First-principles data

Task: estimate the SCAN result for orthorhombic HfZr₂TiN₄ (hafnium zirconium titanium nitride) (Pmm2, No. 25) (-1% biaxial strain in the (001) plane).
Answer: density of states within about 0.2 eV of the Fermi level 0.261 states/eV per atom

Q: What does PBEsol give for Cu2BaGeO4 (P-3m1)?
A: The density of states within about 0.2 eV of the Fermi level is 0.658 states/eV per atom, the spin polarisation near the Fermi level is -47.41 % and the largest spin moment on one atom is 0.121 μB.

Q: What does PBEsol give for a sheet of HfNbTe4?
A: The density of states within about 0.2 eV of the Fermi level is 0.552 states/eV per atom.

Task: estimate the PBE result for tetragonal Cu₂TlSe₂ (copper thallium selenide) (I4/mmm, No. 139) (+2.4% biaxial strain in the (100) plane, other dimensions held).
Answer: density of states within about 0.2 eV of the Fermi level 0.495 states/eV per atom, energy relative to the unstrained cell 5.739 meV/atom and mean in-plane stress, positive in tension 1.697 GPa

Q: What does LDA give for tetragonal CSi₇ (P-4m2, No. 115)?
A: The density of states within about 0.2 eV of the Fermi level is 0.046 states/eV per atom.

Q: What does PBEsol give for hcp Li (P6₃/mmc, No. 194) (+2% uniaxial strain along [11-20])?
A: The density of states within about 0.2 eV of the Fermi level is 0.492 states/eV per atom and the mean Fermi velocity is 7.634 10⁵ m/s.

Task: estimate the r2SCAN result for W2RuAl5 (P4/mmm) (+1.12% shear strain between [100] and [001]).
Answer: density of states within about 0.2 eV of the Fermi level 0.527 states/eV per atom

Q: What does rev-vdW-DF2 give for trigonal NbWSe₂Te₂ (P3m1, No. 156) (+2.4% uniaxial strain along [1-100])?
A: The density of states within about 0.2 eV of the Fermi level is 0.566 states/eV per atom, the energy relative to the unstrained cell is 4.907 meV/atom and the uniaxial stress, positive in tension is 2.887 GPa.

Task: estimate the PW91 result for orthorhombic ZrTaTi₂Si₄ (zirconium tantalum titanium silicide) (Pmm2, No. 25).
Answer: density of states within about 0.2 eV of the Fermi level 0.536 states/eV per atom

Q: What does PBE give for tetragonal Ni₆GeSi (P4/mmm, No. 123) (-3.6% biaxial strain in the (001) plane) (remark: doubtful)?
A: The density of states within about 0.2 eV of the Fermi level is 0.405 states/eV per atom.

Task: estimate the LDA result for tetragonal MgZn₅Sb₄ (magnesium zinc antimonide) (P-42m, No. 111) (remark: doubtful).
Answer: density of states within about 0.2 eV of the Fermi level 0.219 states/eV per atom

Q: What does PBE give for trigonal Ga₂NP (P3m1, No. 156) (+2% biaxial strain in the (0001) plane)?
A: The density of states within about 0.2 eV of the Fermi level is 0.078 states/eV per atom, the energy relative to the unstrained cell is 8.249 meV/atom and the mean in-plane stress, positive in tension is 3.940 GPa.

Q: What does MS2 give for 1T-PtSSe (+2.4% biaxial strain in the (0001) plane) (remark: doubtful)?
A: The density of states within about 0.2 eV of the Fermi level is 0.116 states/eV per atom.

Q: What does LAK give for hexagonal ZrNbB₄ (zirconium niobium boride) (P6/mmm, No. 191)?
A: The density of states within about 0.2 eV of the Fermi level is 0.238 states/eV per atom.

Task: estimate the PBEsol result for rhombohedral CuZnO₂ (copper zinc oxide) (R-3m, No. 166).
Answer: density of states within about 0.2 eV of the Fermi level 0.563 states/eV per atom, mean Fermi velocity 2.407 10⁵ m/s, spin polarisation near the Fermi level -76.55 %, largest spin moment on one atom 0.560 μB and energy relative to the R3m structure 67.57 meV/atom

Task: estimate the PBEsol result for orthorhombic Nb₃V₂CN₄ (Amm2, No. 38) (+3% biaxial strain in the (010) plane).
Answer: density of states within about 0.2 eV of the Fermi level 0.406 states/eV per atom, energy relative to the unstrained cell 37.54 meV/atom and mean in-plane stress, positive in tension 19.96 GPa

Q: What does PBEsol give for L12 PtNi₃ (on the lattice of PtCu3)?
A: The density of states within about 0.2 eV of the Fermi level is 1.723 states/eV per atom, the mean Fermi velocity is 2.441 10⁵ m/s, the spin polarisation near the Fermi level is -72.79 % and the largest spin moment on one atom is 0.799 μB.

Q: What does MS2 give for tetragonal Cs₂HgPBr₆ (P4/mmm, No. 123)?
A: The density of states within about 0.2 eV of the Fermi level is 0.116 states/eV per atom.

Q: What does PBE give for PdPtSi2 (P21/m) (on the lattice of PdNiSi2)?
A: The density of states within about 0.2 eV of the Fermi level is 0.231 states/eV per atom.

Q: What does optB88-vdW give for orthorhombic YReFe₂Si₂ (yttrium rhenium iron silicide) (Cmmm, No. 65) (on the lattice of YReRu2Si2)?
A: The density of states within about 0.2 eV of the Fermi level is 1.048 states/eV per atom, the spin polarisation near the Fermi level is -25.53 % and the largest spin moment on one atom is 1.717 μB.

Task: estimate the PBE result for Co2NiSi6 (P-3m1) (-1% biaxial strain in the (0001) plane).
Answer: density of states within about 0.2 eV of the Fermi level 0.215 states/eV per atom

Q: What does PW91 give for rhombohedral NbTa intermetallic (R-3m, No. 166) (on the lattice of NbMo)?
A: The density of states within about 0.2 eV of the Fermi level is 1.151 states/eV per atom.

Task: estimate the PBE result for a freestanding sheet of WHfS₃Se (on the lattice of WMoS3Se).
Answer: density of states within about 0.2 eV of the Fermi level 0.479 states/eV per atom

Task: estimate the SCAN result for Li2F (P-3m1) (-1.6% uniaxial strain along [11-20]) (remark: doubtful).
Answer: density of states within about 0.2 eV of the Fermi level 0.121 states/eV per atom

Q: What does LDA give for tetragonal MnCoPd₃Fe₃ intermetallic (P-4m2, No. 115)?
A: The density of states within about 0.2 eV of the Fermi level is 0.880 states/eV per atom, the spin polarisation near the Fermi level is -49.86 % and the largest spin moment on one atom is 3.447 μB.

Task: estimate the LDA result for stannite Cu2MnSnSe4 (I-42m).
Answer: density of states within about 0.2 eV of the Fermi level 0.224 states/eV per atom, spin polarisation near the Fermi level 10.70 % and largest spin moment on one atom 4.250 μB

Q: What does r2SCAN give for Ti3Co3Ge2Si (P-62m)?
A: The density of states within about 0.2 eV of the Fermi level is 0.637 states/eV per atom, the spin polarisation near the Fermi level is 13.61 % and the largest spin moment on one atom is 0.419 μB.

Task: estimate the PBEsol result for Ta2Nb2WB5 (R-3m) (on the lattice of Ta2Nb2WC5).
Answer: density of states within about 0.2 eV of the Fermi level 0.232 states/eV per atom

Q: What does PBE give for FeNiB (Fmmm)?
A: The density of states within about 0.2 eV of the Fermi level is 0.771 states/eV per atom, the spin polarisation near the Fermi level is -19.97 % and the largest spin moment on one atom is 1.849 μB.

Q: What does PBE give for SrPd2PAs (P4mm)?
A: The density of states within about 0.2 eV of the Fermi level is 0.349 states/eV per atom.

Q: What does vdW-DF-cx give for tetragonal Fe₂Co₃Ni₃ intermetallic (P4mm, No. 99)?
A: The density of states within about 0.2 eV of the Fermi level is 0.811 states/eV per atom, the spin polarisation near the Fermi level is -51.04 % and the largest spin moment on one atom is 2.697 μB.

Task: estimate the LDA result for CuFeSe2 (P3m1) (+1.5% biaxial strain in the (0001) plane).
Answer: density of states within about 0.2 eV of the Fermi level 1.170 states/eV per atom, mean Fermi velocity 1.787 10⁵ m/s, spin polarisation near the Fermi level -40.86 % and largest spin moment on one atom 3.047 μB